First-principles data

Within HSE06 hybrid DFT, a (11-20) slab of trigonal TaMoSi2C4 in P3m1, No. 156 (4.7 Å thin film) is found to have a work function of 4.8 eV.
A (100) slab of tetragonal PdPb2 in I4/mcm, No. 140 (17.2 Å thin film) was studied in DFT-LDA, where its work function equals 4.1 eV.